{"compound": "TiGeO4", "space_group": "P63mc", "method": "PBEsol", "density [g/cm³]": 2.256, "mean distance to the nearest neighbour [Å]": 1.748, "lattice constant a [Å]": 5.771, "lattice constant c [Å]": 9.416, "mean distance from Ti to its 4 nearest neighbours [Å]": 1.795, "mean distance from Ge to its 4 nearest neighbours [Å]": 1.738}
{"compound": "BaGeO3 (barium metagermanate)", "space_group": "P63/mmc, #194", "method": "PBEsol", "density [g/cm³]": 6.123, "lattice constant a [Å]": 5.723, "lattice constant c [Å]": 4.932, "mean distance from Ge to its 6 nearest neighbours [Å]": 1.925, "experiment": "BaGeO3 (hexagonal): density 4.73 g/cm³"}
{"compound": "GaBAs2", "space_group": "P-4m2, #115", "method": "PBE", "density [g/cm³]": 5.176, "mean distance to the nearest neighbour [Å]": 2.236, "mean distance from B to its 4 nearest neighbours [Å]": 2.175, "mean distance from Ga to its 4 nearest neighbours [Å]": 2.418}
{"compound": "TaNbMo2Ir4Si4", "space_group": "Pm, #6", "method": "PBEsol", "density [g/cm³]": 13.02, "mean distance to the nearest neighbour [Å]": 2.440, "lattice constant a [Å]": 6.306, "lattice constant b [Å]": 3.798, "lattice constant c [Å]": 7.175, "β of the conventional cell [°]": 90.05}
{"compound": "L12 PdPt3", "method": "PBEsol", "density [g/cm³]": 19.32, "mean distance to the nearest neighbour [Å]": 2.760, "lattice constant a [Å]": 3.903, "mean distance from Pd to its 12 nearest neighbours [Å]": 2.760, "mean distance from Pt to its 12 nearest neighbours [Å]": 2.760}
{"compound": "strontium hafnium zirconium oxide (Sr2HfZrO6)", "space_group": "C2/m, #12", "method": "PBE", "density [g/cm³]": 6.392, "mean distance to the nearest neighbour [Å]": 2.179, "lattice constant a [Å]": 10.08, "lattice constant b [Å]": 5.846, "lattice constant c [Å]": 5.855, "β of the conventional cell [°]": 125.5}
{"compound": "Hf2SiGeTe8", "space_group": "Cm, #8", "method": "PBE+D3(BJ)", "density [g/cm³]": 7.407, "mean distance to the nearest neighbour [Å]": 2.716, "lattice constant a [Å]": 15.52, "lattice constant b [Å]": 3.947, "lattice constant c [Å]": 10.82, "β of the conventional cell [°]": 90.21}
{"compound": "Fe-Rh-Pd compound Fe5Rh2Pd3", "space_group": "P4/mmm, #123", "method": "PBE", "density [g/cm³]": 9.770, "mean distance to the nearest neighbour [Å]": 2.654, "lattice constant a [Å]": 2.719, "lattice constant c [Å]": 18.49, "mean distance from Rh to its 12 nearest neighbours [Å]": 2.661}
{"compound": "In4AlAs4Sb", "space_group": "I-4, #82", "method": "PBEsol", "density [g/cm³]": 5.363, "mean distance to the nearest neighbour [Å]": 2.571, "lattice constant a [Å]": 9.611, "lattice constant c [Å]": 6.086, "mean distance from As to its 4 nearest neighbours [Å]": 2.601}
{"compound": "B4AlAs5", "space_group": "Imm2, #44", "method": "PBE", "density [g/cm³]": 4.717, "mean distance to the nearest neighbour [Å]": 2.130, "lattice constant a [Å]": 3.510, "lattice constant b [Å]": 17.78, "lattice constant c [Å]": 5.020, "mean distance from As to its 3 nearest neighbours [Å]": 2.132}
{"compound": "hafnium titanium vanadium hydride (HfTiV4H8)", "space_group": "I-4, #82", "method": "r2SCAN", "density [g/cm³]": 6.674, "mean distance to the nearest neighbour [Å]": 1.816, "lattice constant a [Å]": 5.293, "lattice constant c [Å]": 7.784, "mean distance from Hf to its 8 nearest neighbours [Å]": 2.027, "mean distance from Ti to its 8 nearest neighbours [Å]": 1.936}
{"compound": "thallium indium hafnium oxide (TlInHf2O6)", "space_group": "Amm2, #38", "method": "PBEsol", "density [g/cm³]": 6.591, "mean distance to the nearest neighbour [Å]": 2.027, "lattice constant a [Å]": 7.109, "lattice constant b [Å]": 6.069, "lattice constant c [Å]": 9.017, "mean distance from Hf to its 4 nearest neighbours [Å]": 1.953}
{"compound": "V2TaNbS8", "space_group": "Immm", "method": "PBEsol", "density [g/cm³]": 4.787, "mean distance to the nearest neighbour [Å]": 2.327, "lattice constant a [Å]": 6.473, "lattice constant b [Å]": 8.190, "lattice constant c [Å]": 8.275, "mean distance from Nb to its 6 nearest neighbours [Å]": 2.416}
{"compound": "ordered Al0.75Ga0.25Te", "space_group": "I-42m, #121", "method": "PBEsol", "density [g/cm³]": 5.285, "mean distance to the nearest neighbour [Å]": 2.805, "lattice constant a [Å]": 7.966, "lattice constant c [Å]": 6.545, "mean distance from Al to its 4 nearest neighbours [Å]": 3.085}
{"compound": "ordered Na0.5K0.5Cl", "space_group": "Cmcm, #63", "method": "r2SCAN", "density [g/cm³]": 1.946, "mean distance to the nearest neighbour [Å]": 2.815, "lattice constant a [Å]": 3.873, "lattice constant b [Å]": 18.81, "lattice constant c [Å]": 6.230, "mean distance from Na to its 8 nearest neighbours [Å]": 3.258, "experiment": "Na0.5K0.5Cl (alloy, Fm-3m): density 2.0538 g/cm³ (X-ray density from lattice constant)"}
{"compound": "MoW3Ge4Si4", "space_group": "I4mm", "method": "PBEsol", "density [g/cm³]": 10.30, "mean distance to the nearest neighbour [Å]": 2.619, "lattice constant a [Å]": 4.601, "lattice constant c [Å]": 16.00, "mean distance from W to its 10 nearest neighbours [Å]": 2.656, "mean distance from Mo to its 10 nearest neighbours [Å]": 2.653}
{"compound": "Al3InN4", "space_group": "P-43m", "method": "r2SCAN", "density [g/cm³]": 4.518, "mean distance to the nearest neighbour [Å]": 1.938, "lattice constant a [Å]": 4.523, "mean distance from Al to its 4 nearest neighbours [Å]": 1.913, "mean distance from In to its 4 nearest neighbours [Å]": 2.110}
{"compound": "Sn3CSi12", "space_group": "P3m1, #156", "method": "PBE", "density [g/cm³]": 3.450, "mean distance to the nearest neighbour [Å]": 2.272, "lattice constant a [Å]": 7.828, "lattice constant c [Å]": 6.396, "mean distance from Sn to its 4 nearest neighbours [Å]": 2.576, "mean distance from C to its 4 nearest neighbours [Å]": 1.995}
{"compound": "indium aluminum gallium phosphide (In4AlGaP6)", "space_group": "P1, #1", "method": "PBEsol", "density [g/cm³]": 4.357, "mean distance to the nearest neighbour [Å]": 2.437, "lattice constant a [Å]": 8.102, "lattice constant b [Å]": 8.114, "lattice constant c [Å]": 10.71, "mean distance from Ga to its 4 nearest neighbours [Å]": 2.389}
{"compound": "tantalum niobium titanium silicide (TaNbTi6Si8)", "space_group": "Fmmm, #69", "method": "PBE", "density [g/cm³]": 5.422, "mean distance to the nearest neighbour [Å]": 2.602, "lattice constant a [Å]": 7.178, "lattice constant b [Å]": 8.851, "lattice constant c [Å]": 15.15, "mean distance from Nb to its 12 nearest neighbours [Å]": 2.797}
{"compound": "Ta3NbAsP3", "space_group": "Cm, #8", "method": "r2SCAN", "density [g/cm³]": 10.30, "mean distance to the nearest neighbour [Å]": 2.539, "lattice constant a [Å]": 11.98, "lattice constant b [Å]": 3.347, "lattice constant c [Å]": 6.737, "β of the conventional cell [°]": 106.4}
{"compound": "α-quartz GeO2", "space_group": "P3121", "method": "PBEsol", "density [g/cm³]": 4.251, "lattice constant a [Å]": 4.987, "lattice constant c [Å]": 5.691, "experiment": "density 4.228 g/cm³ (α-quartz type, 298 K), a = 4.99, c = 5.65 Å (α, quartz type (C8))"}
{"compound": "TiPtSe4", "space_group": "C2/m", "method": "PBE+D3(BJ)", "density [g/cm³]": 7.440, "mean distance to the nearest neighbour [Å]": 2.543, "lattice constant a [Å]": 12.73, "lattice constant b [Å]": 3.618, "lattice constant c [Å]": 6.076, "β of the conventional cell [°]": 117.0}
{"compound": "Al3InGa2Se4S2", "space_group": "Cm, #8", "method": "PBE+D3(BJ)", "density [g/cm³]": 4.076, "mean distance to the nearest neighbour [Å]": 2.415, "lattice constant a [Å]": 19.35, "lattice constant b [Å]": 3.726, "lattice constant c [Å]": 9.163, "β of the conventional cell [°]": 118.1}
{"compound": "B2PN", "space_group": "Cm, #8", "method": "PBEsol", "density [g/cm³]": 3.243, "mean distance to the nearest neighbour [Å]": 1.682, "lattice constant a [Å]": 5.000, "lattice constant b [Å]": 8.608, "lattice constant c [Å]": 4.754, "β of the conventional cell [°]": 90.12}
{"compound": "TaMoW2CN3", "space_group": "P3m1, #156", "method": "PBE", "density [g/cm³]": 13.80, "mean distance to the nearest neighbour [Å]": 2.178, "lattice constant a [Å]": 2.893, "lattice constant c [Å]": 11.59, "mean distance from Mo to its 6 nearest neighbours [Å]": 2.239, "mean distance from W to its 6 nearest neighbours [Å]": 2.162}
{"compound": "ordered Mg0.75Zn0.25Te", "space_group": "P-43m, #215", "method": "PBE", "density [g/cm³]": 4.055, "mean distance to the nearest neighbour [Å]": 2.744, "lattice constant a [Å]": 6.428, "mean distance from Mg to its 4 nearest neighbours [Å]": 2.811, "mean distance from Zn to its 4 nearest neighbours [Å]": 2.704}
{"compound": "Pb2SbAs3O12", "space_group": "P312", "method": "PBEsol", "density [g/cm³]": 6.636, "mean distance to the nearest neighbour [Å]": 1.946, "lattice constant a [Å]": 5.029, "lattice constant c [Å]": 10.89, "mean distance from As to its 6 nearest neighbours [Å]": 1.870, "mean distance from Sb to its 6 nearest neighbours [Å]": 1.978}
{"compound": "cadmium magnesium zinc oxide (CdMgZn3O5)", "space_group": "Cm, #8", "method": "PBE", "density [g/cm³]": 5.238, "mean distance to the nearest neighbour [Å]": 2.014, "lattice constant a [Å]": 11.07, "lattice constant b [Å]": 3.327, "lattice constant c [Å]": 8.187, "β of the conventional cell [°]": 119.7}
{"compound": "SiC3", "space_group": "Cm, #8", "method": "r2SCAN", "density [g/cm³]": 3.148, "mean distance to the nearest neighbour [Å]": 1.621, "lattice constant a [Å]": 10.02, "lattice constant b [Å]": 2.890, "lattice constant c [Å]": 4.703, "β of the conventional cell [°]": 96.50}
{"compound": "Sr3ZrHfSnO9", "space_group": "Amm2", "method": "PBEsol", "density [g/cm³]": 6.400, "mean distance to the nearest neighbour [Å]": 2.204, "lattice constant a [Å]": 4.110, "lattice constant b [Å]": 5.786, "lattice constant c [Å]": 17.36, "mean distance from Sn to its 6 nearest neighbours [Å]": 2.040}
{"compound": "BPS4 (boron thiophosphate)", "space_group": "I-4, #82", "method": "PBEsol", "density [g/cm³]": 2.543, "mean distance to the nearest neighbour [Å]": 1.946, "lattice constant a [Å]": 5.283, "lattice constant c [Å]": 7.956, "mean distance from S to its 2 nearest neighbours [Å]": 1.996, "experiment": "BPS4 (α, orthorhombic, I222): density 1.98 g/cm³ (experimental, not X-ray)"}